Within the Bethe-Salpeter equation (on r²SCAN's bands, from G0W0's gap), Ba4YBi2NbO12 [P2/m] (gap: G0W0) is found to have a calculated photon energy of the first bright exciton (counted from G0W0's gap) of 2.47 eV. Li3CrF6 [Pna21] was studied in r²SCAN+U, where its volume equals 9.9 Å³/atom. Tl2CoMnO6 [R3] was studied in r²SCAN+U, where its volume equals 11.3 Å³/atom. SiB4Se4 [I-4] was studied in HSEsol, where its magnetic moment equals 0.00 μB/atom. Within r²SCAN+rVV10, LuHf7NiRh4Ir3Bi8 [R3m] is found to have a volume of 21.5 Å³/atom. Within PBE0, SrBrF3 [P-6m2] is found to have a magnetic moment of 0.00 μB/atom. Within r²SCAN, arsenopyrite-type FeAsSe is found to have a magnetic moment of 0.00 μB/atom. Within r²SCAN+rVV10, a (010) slab of LaAcO2Te [Pmmn] is found to have a surface energy of 0.86 J/m2. Within r²SCAN, CaCu4As2 [R-3m] is found to have a shear modulus of 21 GPa and a Young's modulus of 58.6 GPa. Within DD-r²SCANH with spin-orbit coupling, Sr4Ti3Nb2O15 [R-3m] is found to have an excess of the least direct gap over the band gap by DD-r2SCANH of 0.07 eV. Within r²SCAN, KLiBa2Ir2O9 [P6_3/mmc] (remark: the magnetic order is undecided) is found to have a magnetic moment of 0.00 μB/atom. Within r²SCAN, a (10-11) slab of Zr2S [P6_3/mmc] is found to have a work function of 3.90 eV. Within r²SCAN, Ba2Sr4Ge3N4 [Ccce] (temperature: 300) (remark: without scattering by electrons; metallic, and in good metals electrons carry most of the heat; the lattice part leaves out scattering by electrons, so may be too high) is found to have a lattice thermal conductivity in its best direction at 300 K by the Boltzmann equation in r2SCAN of 1.84 W/(m K), a mean lattice thermal conductivity with one isotope of each element at 300 K by the Boltzmann equation in r2SCAN of 1.56 W/(m K), a lattice thermal conductivity along a at 300 K by the Boltzmann equation in r2SCAN of 1.03 W/(m K), a lattice thermal conductivity along b at 300 K by the Boltzmann equation in r2SCAN of 1.84 W/(m K) and a lattice thermal conductivity along c at 300 K by the Boltzmann equation in r2SCAN of 1.80 W/(m K). Within r²SCAN, HgZn3Se4 [I-42m] is found to have a volume of 24.2 Å³/atom. Sr2EuMgSi2O8 [P-3] was studied in r²SCAN, where its volume equals 12.7 Å³/atom. Within r²SCAN, PaGe2 [Cmmm] is found to have a volume of 21.2 Å³/atom. Within r²SCAN+rVV10, W2Ga5 [P4/mbm] is found to have a formation energy of 0.04 eV/atom. Within GGA-PBEsol, LiCaSc8B8O3N3 [P3m1] is found to have a volume of 10.5 Å³/atom. Na2PtH4 [I4/mmm] (carriers: electrons) was studied in a model fitted to full electron-phonon transport (PBEsol, on bands fitted to HSE06's, with spin-orbit coupling), where its best power factor with electrons, as a mean over directions, by a model fitted to full matrix elements equals 2.8 μW/(cm K²). Li2GaGeO3N [Pmn21] was studied in HSE, where its calculated band gap equals 3.33 eV. Within r²SCAN with independent particles and HSE06's gap, at 589 nm, Li2C2O4 [P2_1/c] (gap: HSE06, wavelength: 589, thickness: 500) is found to have a refractive index at 589 nm, if that lies below the direct gap of 1.66 and a birefringence at 589 nm, if that lies below the direct gap of 0.227. Within r²SCAN, Y3C12P2 [P-3m1] (spin-orbit: if heavy) is found to have a phonon-limited resistivity at 300 K along the best direction of 11.86 μΩ cm, a ratio of the highest to the lowest resistivity by direction of 2.57, a phonon-limited resistivity at 77 K by Ziman's formula in r2SCAN, with any correction for spin-orbit coupling of 1.79 μΩ cm, a rise of the phonon-limited resistivity with temperature at 300 K in r2SCAN, with any correction for spin-orbit coupling of 0.448 % per K, a Drude lifetime of the electrons at 300 K in r2SCAN, with any correction for spin-orbit coupling of 20.2 fs and a plasma energy in r2SCAN, with any correction for spin-orbit coupling of 4.03 eV. Within HSE, spinel CuAl5S8 (temperature: 300) is found to have a lattice thermal conductivity along c at 300 K by the Boltzmann equation in HSE06 of 7.70 W/(m K). Re6RuOs [Pmm2] was studied in r²SCAN, where its magnetic moment equals 0.00 μB/atom. Ni2Be2Si [P-4c2] was studied in r²SCAN, where its density equals 5.18 g/cm³, its cohesive energy equals 4.46 eV/atom and its states at Fermi level equals 0.177 per eV per atom. Ag3Au2In [P-3m1] was studied in r²SCAN, where its formation energy equals -0.10 eV/atom. Within r²SCAN+U, Ba2CuTeO6 [P-1] is found to have a shear modulus of 45 GPa and a Young's modulus of 117 GPa. Within r²SCAN, CsBe2I5 [P31m] is found to have a shear modulus of 6 GPa and a Young's modulus of 14 GPa. Within r²SCAN, a (11-23) slab of AgCdTiNbO6 [R3] (remark: may be polar) is found to have a surface energy of 1.09 J/m2. Within HSE, Ba3MgTe2S3 [P-62m] is found to have a calculated band gap of 0.63 eV. Hg3V2O6 [P21/c] was studied in r²SCAN, where its electronic permittivity by r2SCAN equals 6.84. Within r²SCAN, NaSc2Se3 [P-3m1] is found to have a density of 4.40 g/cm³, an energy above competing phases of 4 meV/atom, a cohesive energy of 4.62 eV/atom and a states at Fermi level of 0.31 per eV per atom.